{"formula": "InGa₆P₂As₅", "sg": "Imm2", "case": "point defect P_As⁰ (site 1 of 5), calculated in a cell of 28 atoms", "xc": "r²SCAN", "average outward breathing displacement of the defect's nearest neighbours [angstrom]": -0.058, "largest displacement magnitude among host-lattice atoms [angstrom]": 0.062}
{"formula": "Ta₃WIr₄", "sg": "Pmmm", "case": "point defect Cu_Ir (next to 4 Ir and 8 Ta), substitution level 1/16", "xc": "r2SCAN+D3(BJ)", "substitution energy E_sub [eV]": 1.5}
{"formula": "Sb3AsTe3", "sg": "C2/m", "case": "neutral Sb-on-As antisite, 42-atom cell, from the pure elements", "xc": "optPBE-vdW", "remark": "doubtful: it includes the strain energy of another functional's geometry", "E_form [eV]": -0.1}
{"formula": "CsKCdSn", "sg": "Amm2", "xc": "r²SCAN", "cell parameter a [angstrom]": 6.731, "lattice parameter b [angstrom]": 11.59, "unit-cell parameter c [angstrom]": 8.800}
{"formula": "La2Cu2O5", "sg": "Pbam", "case": "Gd substituting for La, 1 in 8", "xc": "r²SCAN", "remark": "doubtful", "net spin magnetization integrated over the cell [μB]": 3.078}
{"formula": "calcium nitride bromide", "sg": "R3̄m", "case": "point defect V_N⁰, 28-atom host supercell, chemical potentials taken from the elemental phases", "xc": "GGA-PBEsol", "E_form [eV]": 3.7}
{"formula": "La₂PAs (110) surface", "sg": "P4/mmm", "case": "film 6.0 angstroms in thickness", "xc": "r²SCAN", "surface energy per unit area [J/m^2]": 0.6}
{"formula": "MgRh₂Si (110) surface", "sg": "Fm3̄m", "case": "film 10.5 angstroms in thickness", "xc": "DFT-LDA", "work function [eV]": 4.6}
{"formula": "TlHfS₂Cl (001) surface", "sg": "P2₁/m", "case": "film 8.4 angstroms in thickness", "xc": "DFT-LDA", "remark": "doubtful: it includes the strain energy of another functional's geometry", "surface energy per unit area [J/m^2]": 0.2}
{"formula": "silver cadmium iodide (101) surface", "sg": "I4̄2m", "case": "film 17.0 angstroms in thickness", "xc": "r2SCAN+SOC", "remark": "doubtful: it includes the strain energy of another functional's geometry", "surface energy per unit area [J/m^2]": 0.1}
{"formula": "Ba₂Zn (101) surface", "sg": "I4/mcm", "case": "film 11.0 angstroms in thickness", "xc": "DFT-LDA", "average DOS within approximately ±0.2 eV of the Fermi level [states/eV per atom]": 1.172}
{"formula": "Mn2FeCo5B4", "sg": "Cm", "xc": "r²SCAN", "average DOS within approximately ±0.4 eV of the Fermi level [states/eV per atom]": 0.495, "spin polarisation near the Fermi level [%]": -33.20, "highest spin magnetic moment among all atomic sites [μB]": 3.026}